Computed values

WTeO6 (P4mm) | PET-OMat-S (machine-learned potential) (remark: doubtful; without LO-TO splitting) | top zone-centre optical mode 960 cm⁻¹
ThDy (Pm-3m) | PBEsol (remark: not the ground state; without LO-TO splitting) | top zone-centre optical mode 103 cm⁻¹
SnGe9 (Imm2) | PBE+D3 (remark: without LO-TO splitting) | top zone-centre optical mode 267 cm⁻¹
HfGeO4 (P-4m2) | SevenNet-l3i5 (machine-learned potential) (remark: without LO-TO splitting) | top zone-centre optical mode 727 cm⁻¹
AuAg2In (P3m1) | PBE (remark: without LO-TO splitting) | top zone-centre optical mode 148 cm⁻¹
CuAu-I Al0.5Ga0.5As | PBEsol+D3 (remark: without LO-TO splitting) | top zone-centre optical mode 373 cm⁻¹
Mo2P (I41/amd) | PET-OMat-S (machine-learned potential) (remark: without LO-TO splitting) | top zone-centre optical mode 364 cm⁻¹
SnGe2SiO8 (Imm2) | MACE-MPA-0 (machine-learned potential) (remark: without LO-TO splitting) | top zone-centre optical mode 833 cm⁻¹
CaMg2Sb2 (P-3m1), under biaxial strain of -0.75% in the (0001) plane | PBEsol (remark: without LO-TO splitting) | top zone-centre optical mode 246 cm⁻¹
CdHgSeTe (P3m1), -1% uniaxial strain along [0001] | Stillinger-Weber (force field) (remark: without LO-TO splitting) | top zone-centre optical mode 241 cm⁻¹
GaBNP (P3m1), pressurized to 10 GPa | PBE (remark: without LO-TO splitting) | top zone-centre optical mode 913 cm⁻¹
ordered NaCl0.75Br0.25 (I4/mmm), under biaxial strain of +1.5% in the (100) plane | PBE (remark: without LO-TO splitting) | top zone-centre optical mode 192 cm⁻¹
rock-salt HfC | LDA (remark: without LO-TO splitting) | top zone-centre optical mode 457 cm⁻¹
HgZnSeTe (P3m1), at the lattice parameters of CdZnSeTe | PBE (remark: without LO-TO splitting) | top zone-centre optical mode 183 cm⁻¹
ordered CuGa0.5Al1.5 (Pmmm) | PET-OMat-S (machine-learned potential) (remark: without LO-TO splitting) | top zone-centre optical mode 338 cm⁻¹
IrCo2Ni (P-6m2) | PET-OMat-S (machine-learned potential) (remark: without LO-TO splitting) | top zone-centre optical mode 275 cm⁻¹